Computed values

gaseous BMe3(OH2), name: aquatrimethylboron by ωB97M-V//ωB97X-D3(BJ) (remark: the ion is at best metastable) => O 2p share of the extra electron's orbital in the fragmented anion 40 %, C 2p share of the extra electron's orbital in the fragmented anion 24 %, H 1s share of the extra electron's orbital in the fragmented anion 23 %, B 2p share of the extra electron's orbital in the fragmented anion 5 %, root-mean-square radius of the extra electron's orbital in the fragmented anion 2.0 Å